Calculated properties

[r2SCAN] orthorhombic Ti2C(100) surface [No. 62], 14.9 Å thick film: γ_surf = 2.80 J m-2